Computed values

compound & case & theory & remark & Mg 2p3/2 BE shift from the substrate signal [eV] \\
\hline
bare MgO(100) surface & surface Mg atom (bonded to 5 O, and to F of the adsorbate; 0.1 Å above the adsorbate-free surface's top heavy atom; one of 4 alike) beside intact adsorbed WF6, coverage = 0.71/nm2 & HSE06 ΔSCF on r2SCAN+rVV10 geometries & its lab check passed, but had no case like this; a bond of the surface opens & 0.88 \\